Simulation summary

1. CaV0.5Zr0.5O3 [Pnma], random alloy: r2SCAN+U mean nearest neighbour distances (V–O) 1.96 Å, mean nearest neighbour distances (Zr–O) 2.08 Å
2. In5.25Ga1.75Te10 [R32], random alloy: r2SCAN+rVV10 mean nearest neighbour distances (In–In) 2.76 Å, mean nearest neighbour distances (In–Ga) 2.65 Å, mean nearest neighbour distances (In–Te) 2.82 Å, mean nearest neighbour distances (Ga–Te) 2.65 Å
3. Zr5Ag0.5Al0.5Sb3 [P63/mcm], random alloy: r²SCAN mean nearest neighbour distances (Zr–Ag) 2.83 Å, mean nearest neighbour distances (Zr–Al) 2.78 Å, mean nearest neighbour distances (Ag–Ag) 2.99 Å, mean nearest neighbour distances (Ag–Al) 2.91 Å, mean nearest neighbour distances (Al–Al) 2.95 Å
4. HgSe0.238Te0.762 [P3221], random alloy: r2SCAN+rVV10 mean nearest neighbour distances (Hg–Se) 2.56 Å, mean nearest neighbour distances (Hg–Te) 2.71 Å
5. Cu2Zn0.5Mg0.5SiSe4 [Pmn21], random alloy: r²SCAN mean nearest neighbour distances (Zn–Se) 2.49 Å, mean nearest neighbour distances (Mg–Se) 2.58 Å
6. Mg0.75Mn0.25CuSb [F-43m], random alloy: r²SCAN mean nearest neighbour distances (Mg–Cu) 2.67 Å, mean nearest neighbour distances (Mn–Cu) 2.65 Å
7. Cu2CdSiSe3.583S0.417 [Pmn21], random alloy: r²SCAN mean nearest neighbour distances (Cu–Se) 2.42 Å, mean nearest neighbour distances (Cu–S) 2.29 Å, mean nearest neighbour distances (Cd–Se) 2.66 Å, mean nearest neighbour distances (Cd–S) 2.59 Å, mean nearest neighbour distances (Si–Se) 2.30 Å, mean nearest neighbour distances (Si–S) 2.16 Å
8. Ti5SeTe3 [I4/m], random alloy: r²SCAN mean nearest neighbour distances (Ti–Se) 2.68 Å, mean nearest neighbour distances (Ti–Te) 2.85 Å
9. Cr0.25Mn0.75As [P63/mmc], random alloy: r²SCAN mean nearest neighbour distances (Cr–Cr) 2.94 Å, mean nearest neighbour distances (Cr–Mn) 2.91 Å, mean nearest neighbour distances (Cr–As) 2.58 Å, mean nearest neighbour distances (Mn–Mn) 2.89 Å, mean nearest neighbour distances (Mn–As) 2.59 Å
10. Hf0.629Zr0.371S2 [P-3m1], random alloy: r2SCAN+rVV10 mean nearest neighbour distances (Hf–S) 2.54 Å, mean nearest neighbour distances (Zr–S) 2.56 Å
11. In0.75Ga0.25N [P63mc], random alloy: r²SCAN mean nearest neighbour distances (In–N) 2.16 Å, mean nearest neighbour distances (Ga–N) 1.98 Å
12. LaV0.75Pd0.25O3 [P21/c], random alloy: r2SCAN+U mean nearest neighbour distances (V–O) 2.00 Å, mean nearest neighbour distances (Pd–O) 2.19 Å
13. Pt0.762Ti0.238Se2 [P-3m1], random alloy: r2SCAN+rVV10 mean nearest neighbour distances (Pt–Se) 2.51 Å, mean nearest neighbour distances (Ti–Se) 2.58 Å
14. Ba0.9Ca0.1WO4 [I41/a], random alloy: r²SCAN mean nearest neighbour distances (Ba–O) 2.76 Å, mean nearest neighbour distances (Ca–O) 2.57 Å
15. Sc0.733Zr0.267N [Fm-3m], random alloy: r²SCAN (remark: Its Zr was calculated without spin, though such an ion may have a moment. In our three tests the state with spin was the lower, so these values may be a wrong state's) mean nearest neighbour distances (Sc–N) 2.26 Å, mean nearest neighbour distances (Zr–N) 2.26 Å
16. SrZr0.125Sn0.875O3 [Pnma], random alloy: r²SCAN mean nearest neighbour distances (Zr–O) 2.08 Å, mean nearest neighbour distances (Sn–O) 2.06 Å
17. BAs0.969N0.031 [F-43m], random alloy: r²SCAN mean nearest neighbour distances (B–As) 2.07 Å, mean nearest neighbour distances (B–N) 1.71 Å
18. LuV0.75P0.25O4 [I41/amd], random alloy: r²SCAN mean nearest neighbour distances (V–O) 1.70 Å, mean nearest neighbour distances (P–O) 1.55 Å
19. Al1.5Sc0.5O3 [R-3c], random alloy: r²SCAN mean nearest neighbour distances (Al–O) 1.94 Å, mean nearest neighbour distances (Sc–O) 2.08 Å
20. Hg0.891Mg0.109S [F-43m], random alloy: r2SCAN+rVV10 mean nearest neighbour distances (Hg–S) 2.55 Å, mean nearest neighbour distances (Mg–S) 2.45 Å
21. CuAl0.5Ga0.5Se2 [I-42d], random alloy: r²SCAN mean nearest neighbour distances (Al–Se) 2.41 Å, mean nearest neighbour distances (Ga–Se) 2.43 Å
22. Sc0.631In0.369N [Fm-3m], random alloy: r²SCAN mean nearest neighbour distances (Sc–N) 2.26 Å, mean nearest neighbour distances (In–N) 2.31 Å
23. Ta1.75Nb0.25O5 [C2/c], random alloy: r²SCAN mean nearest neighbour distances (Ta–O) 2.00 Å, mean nearest neighbour distances (Nb–O) 2.01 Å
24. Sc0.75Bi0.25VO4 [I41/amd], random alloy: r²SCAN mean nearest neighbour distances (Sc–O) 2.26 Å, mean nearest neighbour distances (Bi–O) 2.41 Å